1. Ba₃Sr₃AgZn₂ (P31m): PBEsol+D3(BJ) density of states within about 0.4 eV of the Fermi level 1.260 states/eV per atom
2. (11-20) ZrFeSb surface (P6₃mc), 8.6 Å thick layer: r²SCAN magnetic moment 0.6 μB/atom